DFT results

- Rh2FeAl in Fm-3m: r2SCAN magnetic moment 1.13 μ_B/atom
- Fe2F7 in Imma: PBE+U computed minimum direct band gap 1.59 eV